Simulation summary

crystal  space group  system  theory  remark  result
fluorinated rutile SnO2(110), with 9.3 F per nm²  -  reaction Sn* + F* + Al(CH3)3(g) → Sn(CH3)* + AlF(CH3)2(g) at a top Sn atom (originally bonded to 5 O and 1 F), 1.29 nm² cell  ωB97M-V//r2SCAN+rVV10  not checked against measurements; a state may be metastable; sensitive to the slab's thickness  reaction energy of ligand uptake -1.68 eV
reaction of adsorbed Al(CH₃)₃I with adsorbed TiI₃ to give adsorbed Al(CH₃)₂I and adsorbed Ti(CH₃)I₃ on Al-terminated γ-TiAl(110)  -  -  harmonic transition-state theory on rev-vdW-DF2  this method missed its lab check on barriers; the saddle is only one stage's, and another may be higher; a lower minimum lies just before the saddle; DFT didn't follow the whole path; a reactant or product has no intact minimum  log10 of the forward rate constant in s⁻¹ at 200 °C, per site at unit coverages 10.7; log10 of the forward rate constant in s⁻¹ at 300 °C, per site at unit coverages 10.9; log10 of the forward rate constant in s⁻¹ at 400 °C, per site at unit coverages 11.0
amorphous GeO₂ network  -  reaction Ge-O + H2O → Ge-OH + H-O of one molecule with one Ge-O bond, at one 1.75 Å bond picked for a low transition state, with the attacked Ge bonded to 4 O, and the leaving O to 2 Ge at an angle of 126° to the bond  r2SCAN+rVV10  a learned potential made the glass  theoretical supercell bandgap at the Γ point prior to insertion of the molecule 3.92 eV; theoretical HOMO–LUMO gap of the reactant-complex cell at Γ 3.64 eV; theoretical band gap Eg at Γ for the transition structure 3.89 eV; theoretical zone-center band gap of the reacted supercell 3.69 eV
low-density amorphous InGaZnO₄ (4.75 g/cm³)  -  Ga atom (neighbours O at 1.82, 1.82, 1.85 and 1.90 Å; nearest metal Zn at 3.25 Å; 3.27 Å from the defect) at interstitial H (charge +1; as a hydroxyl; nearest metals Ga at 2.5 Å, Ga at 2.7 Å, In at 2.8 Å, Ga at 3.3 Å and Ga at 3.9 Å)  r2SCAN ΔSCF  not checked against measurements; a learned potential made the glass; includes a lasting rearrangement of the glass; without the cell's charged background, about 0.2 eV higher per unit of positive charge  Ga 2p core-level shift (CLS) from the mean Ga binding energy in the pristine film -0.32 eV
GaN  -  defect pair of a vacancy on the Ga sublattice and an interstitial F atom (V_Ga–Fᵢ), charge +1, spin 3/2, about C3v symmetry, nucleus: Ga with 4 N at 1.94 to 1.95 Å, 3.46 Å from the atom with the most spin, mean of 3 alike  PBEsol on HSE06 geometries  a state with opposed spins is lower; the ground state is unsure; the isotropic part lacks core polarization  A_iso(⁶⁹Ga) -3.91 MHz; axial hyperfine coupling constant b of ⁶⁹Ga (with A∥ = a + 2b) 0.25 MHz
Si  -  interstitial Mo atom (Moᵢ)  r²SCAN  -  dNN(Mo–Si) at q = +1 2.40 Å; dNN(Mo–Si) at q = 0 2.39 Å
α-cristobalite SiO₂(101) slab with 4.9 single Si–OH groups per square nanometer of surface  -  reaction O-H* + SiH3(NSi2H6) → O-SiH2(NSi2H6)* + H2 (first ligand exchange), 1.63 nm² cell  rev-vdW-DF2//r2SCAN+rVV10  r2SCAN+rVV10 missed its lab check on barriers; includes a rearrangement after desorption  overall energy barrier including desorption (largest rise from any state to a subsequent one) 1.48 eV
Pca2₁ ZrO₂ with 6.25% Y on cation sites, compensated by vacancies on 1.56% of O sites  -  (001) film at +2% biaxial strain, one quasi-random Zr30Y2O63 cell  r²SCAN  not checked against measurements  mean static dielectric constant at fixed strain 28.8; static dielectric constant perpendicular to the film plane at constant strain 31.2; orientationally averaged ε∞ 4.93; κ along the long axis a (static, fixed strain) 22.5; εb at fixed strain (static) 32.5; polar-axis (c) static dielectric constant, strain-clamped 31.2
hydrogenated amorphous silicon carbon nitride (SiCN:H) with 39 at.% H (model composition Si₃₆N₂₂C₂₈H₅₄)  -  reaction Si-C + NH3 → Si-NH2 + H-C of one molecule with one Si-C bond, at one 1.92 Å bond picked for a low transition state, with the attacked Si bonded to 2 N and 2 C, and the leaving C to 1 H and 3 Si at angles of 93°, 102° and 146° to the bond  PBE0-D3(BJ) on r2SCAN+rVV10 geometries  the same calculation in r2SCAN+rVV10 missed its lab check on reaction energies; the glass is a bond-switching model  E(product) − E(empty glass) − E(free molecule) -0.63 eV
cubic CoSi₂  Fm-3m  Co self-interstitial (Coᵢ)  RPBE + defect scattering theory  not checked against measurements  residual resistivity per atomic percent in the dilute limit 5.39 μΩ cm per at.%
substitutional Y on the Ru site in amorphous Ru₅₀Ta₅₀  -  mean over sites  RPBE on r2SCAN geometries  not checked against measurements; a learned potential made the glass; only 2 sites gave a value; sites were chosen for an easy hop of the host's atom  Eb(solute–V_Ru), neighbouring pair, positive for attraction 0.96 eV
amorphous multicomponent oxide with In, Ga and Zn cations in a mole ratio of 1:3:2  -  O atom (of those within 4 Å) whose 1s level changes most at an O vacancy holding one H (charge -1; with two electrons trapped on metals)  r2SCAN ΔSCF  not checked against measurements; a learned potential made the glass; without the cell's charged background, about 0.2 eV higher per unit of positive charge; some sites may ionize in a larger cell; some sites aren't minima in HSE06; some sites include a lasting rearrangement of the glass; most sites are probably less stable than at charge +1  average O 1s binding energy shift of 17 sites with respect to the O average in the defect-free film -0.31 eV; lowest O 1s core-level shift among 17 sites, relative to the mean O 1s binding energy of the defect-free film -1.13 eV; shift in O 1s core-electron binding energy (ΔCEBE) from the O average of the film without defects, maximum of 17 sites 0.42 eV
gas-phase reaction LaBr → La + Br  -  -  a collision-limit estimate on r2SCAN-D4//PBE0-D3(BJ)  not checked against measurements; a ground state's spin is unsure; spin-orbit coupling is treated only roughly  log10 of the upper limit to the high-pressure-limit rate constant (s⁻¹) at 200 °C -34.7; log10 of the upper limit to the high-pressure-limit rate constant (s⁻¹) at 300 °C -26.1; log10 of the upper limit to the high-pressure-limit rate constant (s⁻¹) at 400 °C -20.1
Ru(0001) (clean surface)  -  Hf atom (bonded to 12 C) of intact adsorbed HfCp2Me2, coverage 0.99 per nm²  r2SCAN on r2SCAN+rVV10 geometries  at best metastable, as a reacted form is lower  initial-state Bader charge of Hf (no core hole) 2.13 e
fluorine substituting for oxygen in amorphous indium gallium zinc oxide (In:Ga:Zn = 2:1:2)  -  at an O site originally bonded to Ga at 1.78 Å, Ga at 1.91 Å, In at 2.15 Å  HSE06  a learned potential made the glass; not checked against measurements; one site in one model  energy change on filling the oxygen vacancy from ½F₂ (charge 0 before and +1 after, Fermi level at the conduction band edge, negative if favourable) -4.34 eV; energy change on filling the oxygen vacancy from ½F₂ (charge +2 before and +1 after, Fermi level at the conduction band edge, negative if favourable) -3.96 eV
amorphous multicomponent oxide with In, Ga and Zn cations in a mole ratio of 2:2:1  -  In atom (with a share of the trapped electrons; neighbours O at 2.17, 2.18, 2.20, 2.29 and 2.34 Å; nearest metal In at 2.83 Å; 4.95 Å from the defect) at interstitial H (charge -1; as a hydroxyl; nearest metals Ga at 2.4 Å, Zn at 2.4 Å, Ga at 2.6 Å, In at 2.8 Å and Zn at 2.9 Å)  r²SCAN  a learned potential made the glass; it may ionize in a larger cell; metals trap two of the electrons, and in HSE06 such forms are almost never as stable as charge +1  sphere-projected s population difference for the same atom (defective minus defect-free) 0.06
H_i defect in a W(001)–orthorhombic Hf₀.₅Zr₀.₅O₂–W(001) heterostructure  -  3.0 Å inside the electrode from interface 1, 7.5×10¹³ per cm²  HSE06  one site in one model; not checked against measurements  E_f at the electrode's EF (H₂ molecule reference) 0.52 eV
HfF₄ in amorphous form  -  reaction HfBr3* + F* → Hf vacancy + HfFBr3(g) at a top Hf atom (originally bonded to 6 F), 1.39 nm² cell  HSE06-D3(BJ)//r2SCAN+rVV10  not checked against measurements; a state may be metastable; one site of one small amorphous model  etch product desorption energy 2.56 eV
tetragonal MoSi₂  I4/mmm  vacancy-assisted Au migration, on Si's site, paired with a vacancy of Si  optB86b-vdW on r2SCAN geometries  not checked against measurements; activation energies built on it missed their lab check  Em in the (001) plane 0.65 eV; upper bound on the 3D migration barrier 1.60 eV; highest transition-state energy among the impurity hops, referenced to the ground-state impurity–vacancy complex 0.17 eV
bct In  -  r2SCAN structure  LAK + Boltzmann transport with a constant mean free path  the same calculation in r2SCAN missed its lab check; the mean Hall coefficient's sign depends on the scattering that is assumed  ordinary Hall effect (OHE) coefficient in a weak a-axis magnetic field at 295 K (negative for electrons) -0.320 ×10⁻¹⁰ m³/C; ordinary Hall resistivity per unit field ρH/B at 295 K for weak B along c (negative for electron-like conduction) 0.913 ×10⁻¹⁰ m³/C; orientation-averaged normal Hall coefficient at 295 K (low field, negative for n-type conduction) 0.091 ×10⁻¹⁰ m³/C
interstitial Li at the 180° domain wall on (010) in polar orthorhombic (Pca21) Hf0.5Zr0.5O2  -  with the tetragonal pattern reversed and the polar layers in register, which is locally Pbca, cations ordered in planes that alternate along c, charge +1, defect at (0, 0, 0.5) of the non-polar parent's cell, one defect per 53 Å² of wall, wall moving with oxygen crossing the cation plane  r2SCAN+rVV10  not checked against measurements; uncorrected for its images' field, which can attract the wall  easier-direction activation barrier for a domain-wall step across the defect 0.781 eV; ΔE‡ of the domain-wall step through the defect, harder direction 0.808 eV; overall activation energy for the domain wall to cross the defect, easier direction 0.888 eV; overall activation energy for the domain wall to cross the defect, harder direction 0.888 eV
one aluminum atom on free-standing monolayer 1H-WS₂ with a vacancy of one tungsten and all its six sulfur neighbours  -  where it lands, in a periodic sheet of 74 atoms  r2SCAN+rVV10  -  absolute HOMO level on the vacuum scale, atom side -5.76 eV; LUMO energy relative to the vacuum level on the atom's side -5.43 eV
amorphous multicomponent oxide with In, Ga and Zn cations in a mole ratio of 2:1:1  -  In atom (bonded to 6 O; 2.79 Å from the defect) at interstitial H (charge +1; as a hydroxyl; nearest metals In at 2.7 Å, In at 2.7 Å, In at 2.8 Å, In at 3.2 Å and Ga at 3.4 Å)  HSE06 on r2SCAN geometries  such values missed their lab check, which had only other elements; a learned potential made the glass  ¹¹⁵In nuclear quadrupole coupling constant (C_Q) -131 MHz
gas-phase dissociative electron attachment e⁻ + Ge(O)Me2 → Ge(O)Me⁻ + CH3  -  -  PBE0-D3(BJ)//ωB97X-D3(BJ)  not checked against measurements  thermochemical threshold Eth(0 K) 0.84 eV
gas-phase dissociation GaF3(NCMe)⁺ → GaF2(NCMe) + F⁺  -  NCMe: acetonitrile  ωB97M-V//ωB97X-D3(BJ)  not checked against measurements  ΔE_diss(0 K) 11.27 eV
cubic Al  Fm-3m  interstitial H atom (Hᵢ)  r²SCAN  not checked against measurements  relative formation energy of H (most stable site = 0) 0.00 eV
4H-CSi  -  Ir at the Si position (Ir_Si), 4H polytype, hexagonal (h) Si site, charge +1, no free-carrier scattering, 1e20 defects/cm³  PBEsol (partly with r2SCAN force constants) + T-matrix and Boltzmann transport  the same calculation in r2SCAN missed its lab check on dopants that give free carriers; the defect's scattering is probably a little low; from a small supercell, whose images affect the defect strongly; the force constants are rough  300 K lattice thermal conductivity k⊥c 137 W/mK; κL ∥ c at 300 K 121 W/mK
amorphous HfO2 with 6.7 OH per nm²  -  tetrakis(dimethylamido)hafnium adsorbed on a full inhibitor layer of 3-hexyne (bound by hexyne + H* → C6H11*; 2.5 per nm²), less one molecule per cell,, 1.19 nm² cell  transition-state theory on r2SCAN+rVV10  not checked against measurements; one patch of a glass that a learned potential made; with estimated vibrations  Arrhenius desorption activation energy of the intact molecule at 250 °C 0.91 eV; lg(A/s⁻¹) for desorption of the undissociated molecule, T = 250 °C 19.1; common logarithm of k_des in s⁻¹ for the molecularly adsorbed species leaving intact at 150 °C 8.2; common logarithm of k_des in s⁻¹ for the molecularly adsorbed species leaving intact at 250 °C 10.3; common logarithm of k_des in s⁻¹ for the molecularly adsorbed species leaving intact at 350 °C 11.7
gas-phase dissociative electron attachment e⁻ + SiH3Et → SiH3 + C2H5⁻  -  -  B2GP-PLYP-D3(BJ)//ωB97X-D3(BJ)  not checked against measurements  thermochemical threshold Eth(0 K) 3.85 eV
amorphous Al2O3 with 7.2 OH per nm²  -  reaction Mo(CO)6 → Mo(CO)5* + CO at a full inhibitor layer of acetylacetone (enol) (bound by Hacac + OH* → C5H7O2* + H2O; 3.6 per nm²), 1.11 nm² cell, gas at 10 Pa  transition-state theory on r2SCAN+rVV10  not checked against measurements; a surface atom is drawn up, over an unknown barrier; an unconfirmed saddle; one patch of a glass that a learned potential made; the slab has a lower form; with estimated vibrations  common logarithm of the net per-site reaction rate in s⁻¹ at 150 °C, competition from other reactions ignored -18.8; common logarithm of the net per-site reaction rate in s⁻¹ at 250 °C, competition from other reactions ignored -15.2; common logarithm of the net per-site reaction rate in s⁻¹ at 350 °C, competition from other reactions ignored -12.7
interstitial hydrogen in amorphous In₂O₃  -  -  HSE06  a learned potential made the glass; not checked against measurements; the RPA puts such levels lower in energy; some of its traps are shallow in r2SCAN, and may ionise in a larger cell  σ over samples of E(+1/-1), each charge state at its most stable site 0.17 eV
ruthenium incorporated at one Si lattice site 1.9 Å beneath the PtSi(011) surface (Si-terminated)  -  axes b < a < c, Ru relaxes off the site  RPBE on rescaled rev-vdW-DF2 geometries  the same calculation in rev-vdW-DF2 missed its lab check on pure metals; a whole plane shifted sideways, so it may depend on the slab's size; metastable, as a structure with a displaced host atom lies lower  substitutional formation energy E_form (Ru supplied by solid ruthenium, Si removed to solid silicon) 1.97 eV; energy of the impurity at this site relative to the same kind of site 5.1 Å deep (negative means more stable here) -0.36 eV